Task: estimate the HSE06 result for CaPb4Te4Se in I4/m.
Answer: CaPb$_4$Te$_5$–CaPb$_4$Se$_5$ mixing energy (I4/m endmembers as reference) 9.925 meV per atom

Task: estimate the r2SCAN result for CaPb$_4$Se$_3$Te$_2$ in Cm, monoclinic.
Answer: CaPb$_4$Te$_5$–CaPb$_4$Se$_5$ mixing energy (I4/m endmembers as reference) 22.07 meV per atom